DFT results

We ran DFT (r2SCAN) on KAuO in I4/mmm and found that its total magnetic moment per atom is 0.00 μ_B/atom.